DFT results

Ga₃PtFe₂U₃ (space group P6̄, no. 174); r2SCAN (remark: doubtful: the cell isn't fully relaxed); formation energy -0.36 eV/atom
LaRhAsF (space group P4/nmm), (101) surface, 3.6 Å film; HSE06; electron affinity 3.51 eV
TiHfMgO₅ (space group Cmc2₁, no. 36); SevenNet-0 (machine-learned potential); shear modulus (Hill average) 60.33 GPa; Young's modulus (Hill average) 159.3 GPa; highest zone-centre vibration of the computed cell 713.0 cm⁻¹; energy of mixing from MgTi2O5 and MgHf2O5 in the Cmcm structure 12.68 meV/atom; Poisson's ratio (Hill average) 0.320; longitudinal speed of sound in a polycrystal 6.471 km/s
In₃Rh₂La₃ (space group P31m, no. 157), neutral antisite In on the Rh sublattice, cell size N_atoms = 24; PBEsol; density of states within about 0.4 eV of the Fermi level 0.700 states/eV per atom
TiW₂Si₂C₅ (space group R3m, no. 160), Ge-for-C substitution (site 3 of 5), 1 in every 20 substituted; r2SCAN+D3(BJ)-ATM+SOC; density of states within about 0.4 eV of the Fermi level 0.366 states/eV per atom
Ni₆CoRuSi₈ (space group Pm, no. 6), Ge-for-Si substitution (site 7 of 8), 1 in every 16 substituted; HSE06; density of states within about 0.4 eV of the Fermi level 0.178 states/eV per atom
ZnCuPd₃ (space group Cmcm, no. 63), (110) surface plane, thickness t = 7.9 Å; PBEsol; surface energy 1.90 J/m2
GaPd₂La (space group R3̄m, no. 166), (112̄0) surface plane, thickness t = 4.4 Å; TM; computed band gap 0.00 eV
ordered GaAs₀.₁₂₅Sb₀.₈₇₅ (space group Amm2, no. 38), neutral As self-interstitial, cell size N_atoms = 32; r2SCAN; largest shift of a host atom 0.785 Å
Zn₃BeS₄ (space group I4̄2m, no. 121), (100) surface plane, thickness t = 7.8 Å; LDA; computed band gap 0.99 eV
AlIn₅P₄As₂ (space group Pm, no. 6), Cd-for-Al substitution, 1 in every 4 substituted; PBEsol; substitution energy 1.43 eV
SnAu₃Sc₄ (space group R3̄m, no. 166), (101̄0) surface plane, thickness t = 6.9 Å; PBEsol; computed band gap 0.00 eV
CsK2CdF5 (space group Immm), (100) surface, 8.7 Å film; HSEsol; computed smallest direct gap 6.006 eV
BaIr2GaSn (space group P4/nmm), (100) surface, 4.4 Å film; HSE06; computed band gap 0.00 eV
Mg2SeI2 (space group R-3m), sheet, 2 layers; HSE06+D3; computed smallest direct gap 3.963 eV; hole mass (harmonic mean over directions) 0.500 m_e
Au3Ag (space group Cmmm); HSE06 (remark: doubtful); density of states within about 0.4 eV of the Fermi level 0.225 states/eV per atom
ordered Mg₀.₇₅Zn₀.₂₅O (space group Imm2, no. 44), (100) surface plane, thickness t = 7.0 Å; vdW-DF-C09; ionization energy 5.11 eV
Rh₆ZrSc₅ (space group Cmmm, no. 65), (010) surface plane, thickness t = 20.2 Å; HSE06; work function 3.92 eV
Sn₂F₃Cl (space group P2₁3, no. 198); RS-DDH; computed widest gap near the Fermi level 5.453 eV; computed gap between filled and empty levels 5.453 eV
Au₂Mn (space group Pnma, no. 62); r2SCAN+rVV10; density of states within about 0.4 eV of the Fermi level 0.387 states/eV per atom; largest spin moment on one atom 4.375 μB; vs measured: Au2Mn (CaC2 type, I4/mmm): ordered moment = 3 μB (for Mn)
Al₄InPAs₄ (space group Imm2, no. 44), neutral H in an interstitial position, 50-atom simulation cell, with respect to the elemental phases; HSE06 (remark: doubtful: it includes the strain energy of another functional's geometry); formation energy 2.21 eV
Al₄Cu₂NiRu (space group Amm2, no. 38), neutral Ru vacancy, cell size N_atoms = 32; r2SCAN; mean outward shift of the defect site's first shell of neighbours -0.029 Å; largest shift of a host atom 0.111 Å
Sr5Ca2 (space group C2/m), (001) surface, 9.1 Å film; r2SCAN+D4; density of states within about 0.2 eV of the Fermi level 1.278 states/eV per atom
Ti₅Zr (space group P6̄2m, no. 189), (101̄0) surface plane, thickness t = 13.3 Å; PBEsol; work function 3.28 eV
CuLi₅O₄ (space group P1̄, no. 2); HISS (remark: doubtful); mean electron effective mass 1.27 m_e
CrAsTe (space group P2₁3, no. 198), (001) surface plane, thickness t = 9.4 Å; PET-OMat-S (machine-learned potential); surface energy 0.59 J/m2
KCs₅H₄F₂ (space group C2/m, no. 12); DSH; computed band gap 5.67 eV
Pd₂YMg (space group P4/mmm, no. 123), Ag-for-Mg substitution, 1 in every 8 substituted; PET-OMAD-S (machine-learned potential); substitution energy 0.82 eV
Zn₂Cs₂STe₂ (space group C2/m, no. 12), (110) surface plane, thickness t = 8.2 Å; PET-OMat-S (machine-learned potential); surface energy 0.12 J/m2
Cu₈PtNi₃Co₂ (space group C2, no. 5); EAM (force field); volume 11.5 Å³/atom
Mg3Co4Si4 (space group I-43m), Zn substituting for Mg, 1 in 12; r2SCAN; substitution energy 0.81 eV
Cd₆SSeTe₄ (space group P3m1, no. 156), neutral Te vacancy (site 1 of 4), cell size N_atoms = 36; r2SCAN; mean outward shift of the defect site's first shell of neighbours -0.421 Å; largest shift of a host atom 0.897 Å